Computed values

[HSE06 ΔSCF on r2SCAN+rVV10 geometries] bare, unpassivated (1̄11) surface of the monoclinic polymorph of ZrO₂, surface Zr atom (bonded to 7 O, and to F of the adsorbate; 1.4 Å below the adsorbate-free surface's top heavy atom) beside reacted hexafluorobutadiene (split into C4F4 (on O and Zr) and 2 × F (on Zr)), coverage 0.75 per nm² (remark: its lab check passed, but had no case like this; other products may be lower; less sure for a transition metal in a compound): core-level Zr 3d5/2 binding-energy shift (relative to the substrate's own line) = -0.16 eV